Calculated properties

DFT (r2SCAN) predicts that In3Zr5Hf (P6_3/mcm) has a calculated electronic band gap of 0.0 eV.